amorphous Al2O3 with an amorphous ZrO2 overlayer, O vacancy (charge +2; 3.1 Å into the amorphous ZrO2 from the interface; nearest its centre are Zr at 2.3 Å, O at 2.4 Å and Zr at 2.5 Å) in a stack
functional: PBEsol on HSE06 geometries
remark: atoms' shifts narrowly missed their lab check; one small model of the interface; includes a wider rearrangement of the stack
defect-induced initial-state Zr 3d CLS of a single atom at 2.3 Å from the centre of the defect: 0.70 eV
defect-induced initial-state O 1s CLS of a single atom at 2.4 Å from the centre of the defect: 0.37 eV
defect-induced initial-state Zr 3d CLS of a single atom at 2.5 Å from the centre of the defect: 0.30 eV
defect-induced initial-state O 1s CLS of a single atom at 2.5 Å from the centre of the defect: 0.18 eV
defect-induced initial-state O 1s CLS of a single atom at 2.6 Å from the centre of the defect: 0.39 eV
defect-induced initial-state O 1s CLS of a single atom at 2.8 Å from the centre of the defect: 0.73 eV

(100)-oriented orthorhombic Hf0.5Zr0.5O2 on amorphous SiO2, O vacancy (charge 0; 1.8 Å into the orthorhombic Hf0.5Zr0.5O2 from the interface; nearest its centre are Zr at 1.8 Å, Hf at 2.0 Å and Zr at 2.2 Å) in a stack
functional: PBEsol on HSE06 geometries
remark: atoms' shifts narrowly missed their lab check; one small model of the interface; the alloy is an ordered stand-in
defect-induced initial-state Zr 3d CLS of a single atom at 1.8 Å from the centre of the defect: -0.15 eV
defect-induced initial-state Hf 4f CLS of a single atom at 2.0 Å from the centre of the defect: -0.05 eV
defect-induced initial-state Zr 3d CLS of a single atom at 2.2 Å from the centre of the defect: -0.44 eV
initial-state O 1s BE shift due to the defect for the atom with the lower of 2 distinct values 2.4 Å from its center: 0.16 eV
initial-state ΔBE(O 1s) due to the defect (single atom, higher ΔBE of 2 site types 2.4 Å from defect center): 0.32 eV
defect-induced initial-state O 1s CLS of a single atom at 2.5 Å from the centre of the defect: 0.14 eV